First-principles data

| formula | space group | system | method | remark | result |
|---|---|---|---|---|---|
| I$_4$In$_2$Sr (100) | C2/m | thickness t = 12.2 Å | HSE06 | - | E$_{vac}$ − E$_{CBM}$ 2.98 eV |
| Rh3Bi2S2 | I213 | Br substituting for S, 1 in 8 | PET-OMAD-S (machine-learned potential) | - | substitutional energy 0.78 eV |
| As$_3$GaHf$_2$ | P$\bar{4}$m2 | aluminum at the gallium position, 1 in every 8 substituted | r²SCAN+SOC | - | density of states within about 0.4 eV of the Fermi energy 0.332 states/eV per atom |
| TlCrVI6 | P312 | (11-20) surface, 3.5 Å film | PBEsol | - | maximum local spin moment 3.619 μ_B |
| Cu3Au-type Pt$_3$Sn (111) | - | thickness t = 6.9 Å | WC | - | density of states within about 0.2 eV of the Fermi energy 0.916 states/eV per atom |
| Pt$_3$Rh (111) | Pm$\bar{3}$m | thickness t = 6.7 Å | r2SCAN | - | work function 5.63 eV |
| Al$_2$C$_2$Hf$_3$Nb | P3m1 | neutral carbon-on-aluminum antisite defect (next to 6 Al and 6 Hf), relative to the pure elements, supercell of 32 atoms | HSE06 | doubtful: it includes the strain energy of another functional's geometry | formation enthalpy 3.79 eV |
| BiO$_3$Y | R3c | bromine at the oxygen position, dopant: Br, 8.33% | r2SCAN | - | total spin magnetic moment of the cell 0.998 μ_B; maximum local spin moment 0.385 μ_B |
| ordered In$_{0.625}$Ga$_{0.25}$Al$_{0.125}$N | P3m1 | - | r2SCAN | - | lattice constant a 3.394 angstrom; lattice parameter c 22.23 angstrom |
| Bi3Se3O | P63/m | H substituting for O, 1 in 4 | LDA | doubtful | density of states within about 0.4 eV of the Fermi energy 0.382 states/eV per atom |
| ordered Sn$_{0.75}$Ge$_{0.25}$S$_{0.25}$Se$_{1.75}$ | P3m1 | antimony at the selenium position (site 7 of 7), 1 in every 28 substituted | rVV10 | doubtful | substitutional energy 0.54 eV |
| NbPtSeSn$_2$Te$_7$ | Pm | - | r²SCAN+D3(BJ) | - | mean nearest-neighbour (NN) distance of tellurium for a coordination number of 3 2.862 angstrom; mean nearest-neighbour (NN) distance of selenium for a coordination number of 3 2.673 angstrom |